According to PBEsol, CoNi2Si6 [P-3m1] (+2.4% uniaxial strain along [0001], other dimensions held) (remark: doubtful) has an E(ε) − E(0) of 6.924 meV per atom.
At the PBEsol level, an atomically thin sheet of CuTe2Cl (biaxial in-plane strain ε = +1.2%) shows an E(ε) − E(0) of 0.812 meV per atom and an avg. in-plane σ2D (tension > 0) of 0.293 N/m.
At the LDA level, SnZrSr2O6 [I4/m] (uniaxially strained by +1.6% along [001], zero transverse strain) shows an E(ε) − E(0) of 3.687 meV per atom and a uniaxial normal stress (compression negative) of 5.407 GPa.
According to PET-OMAD-S (machine-learned potential), ordered Sn0.2Si0.8C [I-4m2] (-3% (100) biaxial strain) has an E(ε) − E(0) of 31.48 meV per atom and an average in-plane stress (tensile positive) of -15.24 GPa.